DFT results

| crystal | space group | functional | lowest optical phonon at the zone centre (negative if imaginary) [cm⁻¹] |
|---|---|---|---|
| RbNa2P | No. 166 | PBEsol | 49.39 |